DFT results

formula & symmetry & system & theory & remark & result \\
\hline
amorphous In-Ga-Zn oxide (In:Ga:Zn = 2:1:1) & - & In atom (with a share of the trapped electrons; neighbours O at 2.23, 2.23, 2.23 and 2.25 Å; nearest metal Zn at 2.68 Å; 2.15 Å from the defect) at an O vacancy holding one H (charge -1; as H on metal; the missing O was bonded to 2 In and 2 Zn; nearest metals Zn at 1.5 Å, In at 2.1 Å, In at 2.2 Å, Zn at 2.4 Å and In at 3.4 Å) & r2SCAN meta-GGA & not checked against measurements; a learned potential made the glass; it may ionize in a larger cell; metals trap two of the electrons, and in HSE06 such forms are almost never as stable as charge +1; without the cell's charged background, about 0.2 eV higher per unit of positive charge; with the core hole its sign may differ & initial-state In 1s binding-energy shift (relative to its element's mean in the defect-free film) 0.26 eV; initial-state In 1s binding-energy shift (relative to the same atom without the defect) 0.22 eV \\
nitrogen incorporated in place of oxygen in an amorphous oxide of In, Ga and Zn in the atomic ratio 2:1:2 & - & at an O site originally bonded to Zn at 2.03 Å, Zn at 2.08 Å, In at 2.11 Å, In at 2.25 Å, Fermi level at the conduction band minimum, against ½N2 and ½O2 & HISS & a learned potential made the glass; not checked against measurements, and a related check on crystals missed; a single hole may be bound too weakly; one site in one model & formation energy (charge 0) 4.71 eV \\
fragmentation of gaseous SnH3(NiPr2) into SnH3 and NiPr2⁻ upon electron capture & - & - & PBE0-D3(BJ)//ωB97X-D3(BJ) & not checked against measurements & thermochemical threshold energy at 0 K 1.72 eV \\
Si2N2O & Cmc21 & Al on Si's site, charge 0, spin 1/2, about C1 symmetry, nucleus: O with 1 Si at 1.59 Å and 1 Al at 1.69 Å, 2.88 Å from the atom with the most spin & DD-PBE0 on HSE06 geometries & - & isotropic ¹⁷O hyperfine coupling a 0.06 MHz; axial ¹⁷O hyperfine coupling b (A∥ = a + 2b) -2.40 MHz; quadrupole coupling eQVzz/h of ¹⁷O -3.38 MHz; net spin on the atom (in its Voronoi cell) 0.011 electrons \\
elementary step PH2* → PH* + H* at the Ni/Si-terminated (111) surface of NiSi & - & - & harmonic transition-state theory on rev-vdW-DF2 & this method missed its lab check on barriers; the surface itself rearranges & log10 of the forward rate constant in s⁻¹ (200 °C) 10.4; log10 of the forward rate constant in s⁻¹ (300 °C) 10.8; log10 of the forward rate constant in s⁻¹ (400 °C) 11.0; log10 of the backward rate constant in s⁻¹ (300 °C, per site at unit coverages) 6.1 \\
α-cristobalite SiO2(101) with 4.9 Q³ silanols/nm² & - & Cl atom (in Cl3H3MoN2; bonded to Mo; one of 2 alike) of the adsorbed product of the step O-MoCl4* + N2H4 → O-MoCl3(NHNH2)* + HCl (earlier: MoCl5 binds at O-H and loses Cl as HCl), coverage 0.61 per nm² & HSE06 ΔSCF on r2SCAN+rVV10 geometries & its lab check passed, but had no case like this; the product may have lower forms & core-level Cl 2p3/2 binding energy (from the vacuum level of the adsorbate-free surface, calibrated to one measured line) 205.09 eV \\
HBr adsorption on clean Ia-3 In2O3(111) & - & coverage 0.56 per nm², intact & rev-vdW-DF2//r2SCAN+rVV10 & not checked against measurements; at best metastable, as a reacted form is lower in r2SCAN+rVV10 & adsorption energy (negative if bound) -0.39 eV \\
(111)-oriented CoSi2 with a bare surface ending in the atomic planes Si, Co, Si & - & O atom (bonded to C) of intact adsorbed CO, coverage 0.91 per nm² & RPBE ΔSCF on r2SCAN+rVV10 geometries & its lab check passed, but had no case like this & core-level O 1s binding energy (from the Fermi level, calibrated to one measured line) 531.94 eV \\
hexagonal La2O3 & P-3m1 & Zr on La's site, net spin 1 μB at charge 0 and 0 μB at charge -1 & HISS & the host also self-traps holes; such values missed their lab check & emission width at 0 K (hole capture at charge -1) 0.45 eV \\
gas-phase reaction WO2Cl2 + HF → WO2FCl + HCl & - & - & ωB97M-V//PBE0-D3(BJ) & not checked against measurements; the barrier from the reactants' complex may be much higher & activation enthalpy at 298 K (one step, from separated reactants) 39.8 kJ/mol; Gibbs energy of activation at 298 K and 1 bar (one step, from separated reactants) 82 kJ/mol; Gibbs energy of activation at 500 K and 1 bar (one step, from separated reactants) 112 kJ/mol; Gibbs energy of activation at 700 K and 1 bar (one step, from separated reactants) 142 kJ/mol \\
4H-SiC & P63mc & interstitial O next to interstitial O, 4H polytype, charge 0, Cs symmetry, atom: the defect's O with the shorter distance to its nearest C, with 1 C and 1 Si as neighbours & r2SCAN meta-GGA & - & bond angle C-O-Si 101 degrees \\
gas-phase reaction Hf(CH3)2Cp2 + SiCl(OSiH3)3 → Hf(CH3)Cp2Cl + Si(CH3)(OSiH3)3 & - & second reactant: a molecular model of a chloride; surface modeled: silica & ωB97X-D3(BJ) & - & activation entropy at 298 K and 1 bar (from separated reactants, singlet path) -248.9 J/(mol K); zero-point contribution to the activation enthalpy (from separated reactants, singlet path) 11.3 kJ/mol \\
wurtzite GaN with La on 16.7% of the cation sites & - & stress-free, one quasi-random Ga40La8N48 cell, uniform polarization reversal through the layered hexagonal structure & DFT-LDA & the same calculation in r2SCAN+rVV10 missed its lab check; real films switch at far lower fields & intrinsic coercive field from the path's steepest slope (forward) 32.9 MV/cm; intrinsic coercive field from the path's steepest slope (backward) 31.8 MV/cm \\
gaseous Mo(NCMe) & - & name: (acetonitrile)molybdenum & ωB97X-D3(BJ) & - & Hirshfeld charge on the Mo atom 0.34 e; Hirshfeld charge on the acetonitrile ligand -0.35 e; Hirshfeld spin population on the Mo atom 3.92; Hirshfeld spin population on the acetonitrile ligand 0.08 \\
Co & P63/mmc & decohesion at a (0001) layer of interstitial hydrogen atoms, 38.25 H per nm² or 2 per primitive cell of the plane, neutral cell, cut between atomic planes 1.98 Å apart, with H in the crystal before cleaving & DFT (PBEsol) & - & Bader charge of H -0.24 e; shortest H-Co distance 1.79 Å; magnetic moment of H 0.01 μB; expansion normal to the sheet 0.40 Å \\
Cu_6 on bare β-Mo2N-type tetragonal W2N(001) & - & lowest flat-lying form & DFT (PBEsol) & the surface is metastable, as it has a lower form; the flat form isn't level & shortest Cu-Cu distance within the cluster 2.38 Å; shortest distance to a surface N atom 2.11 Å; net Bader charge on the cluster -1.15 e; net Hirshfeld spin moment on the cluster 0.0 μB; adhesion energy against the free cluster frozen in this shape (positive if bound) 14.89 eV \\
Si at the Σ5 symmetric tilt grain boundary with [001] tilt axis and (210) GB plane in bcc W & - & one solute atom per 0.90 nm² & RPBE & only its sign in r2SCAN was checked against measurements & Rice-Wang change in the work of separation per solute atom (negative if embrittling) (solute at its most stable site on either fracture surface) -0.57 eV \\
(benzene)(1,3-cyclohexadiene)ruthenium adsorbed on TiN(111), with a full layer of O in the places of the next N & - & coverage 1.08 per nm², intact & r2SCAN+rVV10 & an idealized termination; a bond of the surface opens & net Bader charge on the adsorbate 0.29 e; work function change on adsorption -3.40 eV \\
interstitial H near the interface of amorphous Al2O3 on amorphous InGaZn4O7 & - & 3.9 Å into the amorphous Al2O3 from interface 1, bonded to 1 O at charge +1, bonded to 2 Al at charge -1 & HSE06 hybrid DFT & one site in one model; one charge is only metastable; this method missed its lab check & transition level above valence band of amorphous InGaZn4O7 (+1/0) 5.54 eV; transition level below conduction band of amorphous InGaZn4O7 (+1/0) -3.07 eV; transition level above valence band of amorphous Al2O3 (+1/0) 5.62 eV; transition level below conduction band of amorphous Al2O3 (+1/0) -0.18 eV; transition level above valence band of amorphous InGaZn4O7 (+1/-1) 3.66 eV; transition level below conduction band of amorphous InGaZn4O7 (+1/-1) -1.19 eV \\
H interstitial near the Al2O3/Al0.25Ga0.75N(0001) interface & - & 5.0 Å into the amorphous Al2O3 from interface 1, the Ga face, (0001), of Al0.25Ga0.75N against Al2O3, bonded to 1 O at charge +1, bonded to 2 Al at charge -1 & r2SCAN meta-GGA & one site in one model; the H stays a proton, with its electrons on the stack's own atoms; its depth differs with its charge; the same calculation in HSE06 missed its lab check & effective correlation energy U (charge 0) -3.14 eV \\
gaseous Ru(PhEt)(C4H6) & - & name: (butadiene)(ethylbenzene)ruthenium & PBE0-D3(BJ)//ωB97X-D3(BJ) & not checked against measurements & vertical ionization energy 6.72 eV; adiabatic ionization energy 6.16 eV \\
gas-phase reaction SiH3(OSiMe3) → SiH2 + SiMe3(OH) & - & - & transition-state theory on ωB97M-V//PBE0-D3(BJ) & not checked against measurements & log10 of the high-pressure rate constant in s⁻¹ (200 °C) -23.5; log10 of the high-pressure rate constant in s⁻¹ (300 °C) -17.0; log10 of the high-pressure rate constant in s⁻¹ (400 °C) -12.4 \\
MoSi2(530) slab & - & C11b structure, unreconstructed, vicinal to (110) & LDA on rescaled PBEsol geometries & not checked against measurements & surface energy 2.72 J/m² \\
the gas-phase dissociative ionization e⁻ + Te(SiMe3)Cl → TeCl + SiMe3⁺ + 2 e⁻ & - & - & ωB97M-V//ωB97X-D3(BJ) & not checked against measurements & thermochemical threshold energy at 0 K 8.95 eV \\